Simulation summary

Task: estimate the AM05 result for Nb₂MoGe₂ in P4/mbm, #127.
Answer: formation energy per atom -0.36 eV per atom

Q: What does r2SCAN+SOC give for ErPtSb in P4₂/mmc, #131?
A: The magnetic moment per atom is 0.92 μB/atom.